| Formula | Space group | Method | Result |
|---|---|---|---|
| tetragonal Pt5MnSb | P4/mmm, tetragonal | DFT (r2SCAN) | C11 269 GPa; C12 163 GPa; C13 159 GPa; C33 267 GPa; C44 80.4 GPa; C66 107 GPa |
| orthorhombic PtIrRhNb | Pmmm, orthorhombic | DFT (r2SCAN) | C44 186 GPa; C55 192 GPa; C66 187 GPa |
| hexagonal CoW4Hf9 | P6_3/mmc, hexagonal | DFT (r2SCAN) | C11 228 GPa; C12 110 GPa; C13 114 GPa; C33 254 GPa; C44 60.3 GPa |
| monoclinic Bi2Cs3 | C2/c, monoclinic | r2SCAN+rVV10 | C44 6.2 GPa; C55 5.3 GPa; C66 6.8 GPa; C15 -0.1 GPa; C25 1.9 GPa; C35 0.4 GPa |